DFT results

According to r2SCAN with HSE06's shift, amorphous Ge44Sb20Sn6S30 (remark: a learned potential made the glass; this method failed a lab check: Tauc gap, between like materials) has a calculated Tauc gap of 0.369 eV.
At the r2SCAN+rVV10 level, non-crystalline Ta$_{0.58}$Bi$_{0.25}$Zn$_{0.09}$Ti$_{0.08}$O$_{2.075}$ (remark: a learned potential made the glass) shows a density of 7.585 g/cm³, a Young's modulus of 69.2 GPa, a mean coordination of the cations of 5.49, a mean bond length of 2.049 Å and a formation energy of -2.63 eV/atom.
According to DFT (r2SCAN), non-crystalline SiLaAlO$_{x}$N$_{y}$ (Si:La:Al = 69:21:10, O:N = 50:50) (remark: a learned potential made the glass) has a static dielectric constant of 11.1.
According to r2SCAN+rVV10, non-crystalline As$_{0.25}$Te$_{0.15}$Se$_{0.6}$ (remark: a learned potential made the glass) has a density of 4.666 g/cm³, a Young's modulus of 15.3 GPa, a mean coordination of 2.27, a mean bond length of 2.472 Å and a formation energy of 0.0220 eV/atom.
According to r2SCAN with HSE06's shift, non-crystalline In$_{0.2}$Si$_{0.22}$Se$_{0.58}$ (remark: a learned potential made the glass) has a refractive index at 1550 nm of 2.570.
At the r2SCAN+rVV10 level, non-crystalline Ge$_{0.25}$As$_{0.05}$Te$_{0.25}$S$_{0.45}$ (remark: a learned potential made the glass) shows a density of 3.784 g/cm³, a Young's modulus of 18.2 GPa, a mean coordination of 2.56, a mean bond length of 2.371 Å and a formation energy of -0.155 eV/atom.
At the r2SCAN+rVV10 level, amorphous Ti71Pb29 oxide (remark: a learned potential made the glass) shows a density of 5.601 g/cm³, a Young's modulus of 79.4 GPa, a mean coordination of the cations of 5.69, a mean bond length of 2.129 Å and a formation energy of -2.88 eV/atom.
According to DFT (r2SCAN), amorphous Si67B19Ba14 oxynitride with 58% N (remark: a learned potential made the glass) has a static dielectric constant of 8.01.
At the r2SCAN with HSE06's shift level, non-crystalline Ge$_{0.3}$Te$_{0.21}$S$_{0.49}$ (remark: a learned potential made the glass; this method failed a lab check: Tauc gap, between like materials) shows a calculated Tauc gap of 1.35 eV.
According to r2SCAN+rVV10, non-crystalline H-N-B-Si (31 at.% N, 22 at.% B and 15 at.% Si, balance H, 1.967 g/cc) (remark: a learned potential made the glass) has a Young's modulus of 89.2 GPa, a mean bond length of 1.591 Å, a formation energy of -0.650 eV/atom and a pressure of 2.0 GPa.
According to DFT (r2SCAN), non-crystalline Hf$_{0.62}$La$_{0.38}$O$_{1.81}$ (remark: a learned potential made the glass) has a static dielectric constant of 22.1.
At the r2SCAN with HSE06's shift level, non-crystalline SiAlYO$_{x}$N$_{y}$ (Si:Al:Y = 50:34:16, O:N = 85:15) (remark: a learned potential made the glass) shows a calculated Tauc gap of 5.63 eV and a refractive index at 633 nm of 1.713.
At the r2SCAN+rVV10 level, amorphous Si70Ca30 oxynitride with 49% N (remark: a learned potential made the glass) shows a density of 2.845 g/cm³, a Young's modulus of 122 GPa, a mean coordination of the cations of 4.63, a mean bond length of 1.998 Å and a formation energy of -2.15 eV/atom.
At the DFT (r2SCAN) level, non-crystalline Al$_{0.405}$Y$_{0.36}$Si$_{0.135}$Ti$_{0.1}$O$_{1.618}$ (remark: a learned potential made the glass) shows a formation energy of -3.361 eV/atom.
At the DFT (r2SCAN) level, non-crystalline Hf$_{0.58}$Zr$_{0.36}$Si$_{0.06}$O$_{2}$ (remark: a learned potential made the glass) shows a static dielectric constant of 20.2.
At the r2SCAN+rVV10 level, non-crystalline Al$_{0.48}$Si$_{0.27}$Y$_{0.25}$O$_{1.635}$ (remark: a learned potential made the glass) shows a density of 3.490 g/cm³, a Young's modulus of 102 GPa, a mean coordination of the cations of 4.77, a mean bond length of 1.936 Å and a formation energy of -3.31 eV/atom.